DFT results

| Crystal | Method | Remark | Segregation energy from its most stable site in bulk Ir (negative if bound) [eV] |
|---|---|---|---|
| O diffusion along the Σ11 (113)[1-10] symmetric tilt grain boundary in fcc Ir | DFT (PBEsol) | the same calculation in r2SCAN missed its lab check | -0.71 |